Calculations on a sheet of As2Te3 with r2SCAN yield an E_vac − E_VBM of 4.93 eV. Calculations on a sheet of BiSbSeTe2 (+1% biaxial strain in its plane) with HSEsol (remark: doubtful) yield an E_vac − E_VBM of 5.81 eV. With PBE, we obtain for an isolated sheet of CaCdCl4 (calcium cadmium chloride) (uniaxial ΔL/L0 = -3% along the in-plane direction orthogonal to a shortest lattice vector) an E_vac − E_VBM of 8.07 eV. Calculations on an isolated sheet of ordered W0.5Mo0.5S2 (+2% in-plane biaxial strain) with PBEsol yield an E_vac − E_VBM of 5.78 eV. Calculations on an isolated sheet of germanium selenide (-1% in-plane biaxial strain) with HSE06@PBE yield an E_vac − E_VBM of 4.19 eV. Calculations on an isolated sheet of MgPbO2 (magnesium lead oxide) with PBE (remark: doubtful) yield an E_vac − E_VBM of 4.66 eV. With LAK, we obtain for an isolated sheet of TiSn2Se6 (titanium tin selenide) (uniaxial strain of +1.5% parallel to the shortest primitive vector) an E_vac − E_VBM of 6.09 eV. Calculations on a sheet of GeSb2Se4 with HSE06@PBE (remark: doubtful: the step to a band edge, which was taken from another method's bands, may not hold here) yield an E_vac − E_VBM of 5.78 eV.